pristine Mo(110) slab, band of the bend of CH bonded to two C and two Mo (mixed with the C-C stretch of CH bonded to two C and two Mo; the 6th highest in wavenumber of 7 such; 4 modes per cell) at the reacting site before the step C5H5* → C5H4* + H* (earlier: Cp is adsorbed alone), 1.1 nm² supercell by rev-vdW-DF2 (remark: not checked against measurements) → infrared intensity (per cell, field normal to the surface) 1.4 km/mol